Computed values

α-TeO2 (space group P41212) / r²SCAN0 / lattice constant a 4.798 Å / lattice constant c 7.731 Å; vs experimental value: a = 4.81, c = 7.613 Å (paratellurite, tetragonal)